Calculated properties

| Compound | Theory | Remark | Result |
|---|---|---|---|
| gas-phase reaction BMe3 + HF → BMe2F + CH4 | r²SCAN-D4//PBE0-D3(BJ) | not checked against measurements; the barrier from the reactants' complex may be much higher | Δ‡H (one step, 298 K, from separated reactants) 55.1 kJ mol⁻¹ |
| gas-phase reaction P(OiPr)3 → P(OH)(OiPr)2 + propene | ωB97M-V//PBE0-D3(BJ) | not checked against measurements | enthalpy of activation at 298 K (one step) 236.9 kJ mol⁻¹; ΔG‡ (298 K, 1 bar), one step 234 kJ mol⁻¹; ΔG‡ (500 K, 1 bar), one step 232 kJ mol⁻¹; ΔG‡ (700 K, 1 bar), one step 230 kJ mol⁻¹ |
| gas-phase reaction B(OEt)3 + HF → BF(OEt)2 + EtOH | ωB97M-V//PBE0-D3(BJ) | not checked against measurements; the barrier from the reactants' complex may be much higher | Δ‡H (one step, 298 K, from separated reactants) 64.6 kJ mol⁻¹; one-step Gibbs free energy barrier at 298 K and 1 bar relative to the separated reactants 107 kJ mol⁻¹; one-step Gibbs free energy barrier at 500 K and 1 bar relative to the separated reactants 137 kJ mol⁻¹; one-step Gibbs free energy barrier at 700 K and 1 bar relative to the separated reactants 166 kJ mol⁻¹ |
| the gas-phase reaction SiH3(NiPr2) → SiH4 + iPrN=CMe2 | ωB97M-V//PBE0-D3(BJ) in PySCF | not checked against measurements | enthalpy of activation at 298 K (one step) 291.5 kJ mol⁻¹ |